crystal; symmetry; method; remark; formation energy [eV/atom]; expt.
Ge2Sn4S3Se3; P2/m; DFT-PBE; doubtful: it includes the strain energy of another functional's geometry; -0.31; -
GaAlP2; R3m; DFT-r2SCAN; doubtful: it includes the strain energy of another functional's geometry; -0.63; -
WZ indium arsenide; -; DFT-PBE; -; -0.26; InAs (F-43m): formation enthalpy = -0.304 eV/atom (298 K)
Sc4InN5; Immm; DFT-PBE; -; -1.44; -